DFT results

ZrSn2Se4 (space group Pbam), (100) surface / r2SCAN / surface energy γ 0.1 J m-2
YNbB₄(101̄4) surface (space group P6/mmm) / r2SCAN / surface energy γ 2.2 J m-2
ZrPt₃(011̄2) surface (space group R3̄m) / r2SCAN+rVV10 / surface energy γ 2.5 J m-2
BaZn₂As₂(0 0 1) surface (space group Pnma) / r2SCAN+rVV10 / surface energy γ 0.8 J m-2